Compound; Space group; Case; Theory; Remark; Result
gas-phase dissociative electron attachment e⁻ + SeMe(NEt2) → SeMe + NEt2⁻; -; -; B2GP-PLYP-D3(BJ)//ωB97X-D3(BJ); not checked against measurements; thermodynamic energy threshold E_thr at 0 K 1.32 eV
one Cr adatom at the A step of Ru(0001), the step with a square microfacet; -; -; RPBE; functionals disagree on its spin; E_step − E_terrace (adatom at the lower step edge) -0.877 eV
CoSi; P213; free-standing 3.07 nm thick (100) film, 56 atomic layers, both faces Co/Si-terminated and cut 1.32 Å above the next Co/Si layer; DFT (r2SCAN); "this method missed its lab check on elements' work functions; magnetic here, unlike the bulk, perhaps spuriously"; WF 4.79 eV
amorphous HfOF2; -; ligand transfer F* + SiCl2(CH3)2 → Cl* + SiFCl(CH3)2, which hands Cl to a top Hf atom (originally bonded to 6 F), 1.39 nm² cell; r2SCAN+rVV10; "not checked against measurements; one site of one small amorphous model"; "initial-state adsorption energy E_ads (negative values indicate binding) -0.86 eV; reaction energy from the separated reactants to the separated products -0.21 eV; final-state energy before desorption, relative to the separated reactants -0.75 eV; E_des of the gaseous product 0.54 eV"